* In(101̄1) slab (R3̄m), 8.6 Å thick layer: DFT (PBE) nearest-neighbor distance averaged over all atoms 3.263 Å, slab thickness between the outermost nuclei 5.547 Å, min. internuclear distance 3.263 Å
* monoclinic Cu₂SnS₃(010) slab, 11.4 Å thick layer: DFT (PBEsol) nearest-neighbor distance averaged over all atoms 2.282 Å, slab thickness between the outermost nuclei 9.879 Å, min. internuclear distance 2.199 Å
* LaY₄N₅(112̄0) slab (R3̄m), 7.0 Å thick layer: DFT (PBE) nearest-neighbor distance averaged over all atoms 2.237 Å, slab thickness between the outermost nuclei 5.645 Å, min. internuclear distance 2.184 Å
* YCN(010) slab (C2/m), 7.4 Å thick layer: r2SCAN meta-GGA nearest-neighbor distance averaged over all atoms 1.651 Å, slab thickness between the outermost nuclei 5.988 Å, min. internuclear distance 1.251 Å
* ordered GeS₀.₅Se₀.₅ (P2₁/m), isolated sheet, number of layers: 3: rev-vdW-DF2 nearest-neighbor distance averaged over all atoms 2.485 Å, height difference Δz between the highest and lowest atoms 13.38 Å, avg. interlayer spacing 5.375 Å
* CsRbPt₃S₄(110) slab (Fmm2), 11.0 Å thick layer: DFT (PBEsol) nearest-neighbor distance averaged over all atoms 2.537 Å, slab thickness between the outermost nuclei 8.970 Å, min. internuclear distance 2.256 Å
* Sn₃S₂Se₄ (C2/m), isolated sheet, number of layers: 2: PBE+D3(BJ) nearest-neighbor distance averaged over all atoms 2.647 Å, height difference Δz between the highest and lowest atoms 9.265 Å, avg. interlayer spacing 5.982 Å
* TaWN2 (P-6m2), (11-20) surface, 4.3 Å film: r2SCAN meta-GGA nearest-neighbor distance averaged over all atoms 2.101 Å, slab thickness between the outermost nuclei 2.773 Å, min. internuclear distance 2.070 Å
* Rh2O3 (R-3c), (0001) surface, 9.4 Å film: DFT (PBE) nearest-neighbor distance averaged over all atoms 1.998 Å, slab thickness between the outermost nuclei 8.090 Å, min. internuclear distance 1.934 Å
* ordered PbSe₀.₅Te₀.₅(112̄0) slab (R3̄m), 6.8 Å thick layer: DFT (PBE) nearest-neighbor distance averaged over all atoms 3.077 Å, slab thickness between the outermost nuclei 4.647 Å, min. internuclear distance 3.018 Å
* As, (11-20) film, about 10 Å thick, with Sb for the outermost As: DFT (PBE) nearest-neighbor distance averaged over all atoms 2.593 Å, height difference Δz between the highest and lowest atoms 8.682 Å, minimum distance d_min from a substitution site to any atom in the rest of the slab 2.734 Å
* CrGeTe₂(001) slab (Pnnm), 8.2 Å thick layer: DFT (PBE) nearest-neighbor distance averaged over all atoms 2.755 Å, slab thickness between the outermost nuclei 6.577 Å, min. internuclear distance 2.733 Å
* In2TeS, sheet: DFT (PBEsol) nearest-neighbor distance averaged over all atoms 2.600 Å, height difference Δz between the highest and lowest atoms 5.760 Å, unit-cell edge length a 6.995 Å, average distance d_avg from Te to the 3 nearest atoms 2.814 Å, average distance d_avg from S to the 3 nearest atoms 2.531 Å
* InAlAsSb(112̄0) slab (R3m), 4.4 Å thick layer: DFT (PBE) nearest-neighbor distance averaged over all atoms 2.543 Å, slab thickness between the outermost nuclei 2.844 Å, min. internuclear distance 2.451 Å
* purple plague (AuAl2) (Fm-3m), (111) surface, 10.4 Å film: r2SCAN meta-GGA nearest-neighbor distance averaged over all atoms 2.566 Å, slab thickness between the outermost nuclei 8.177 Å, min. internuclear distance 2.541 Å
* MnP-type PdSi (Pnma), (010) surface, 6.9 Å film: DFT (PBEsol) nearest-neighbor distance averaged over all atoms 2.372 Å, slab thickness between the outermost nuclei 4.932 Å, min. internuclear distance 2.346 Å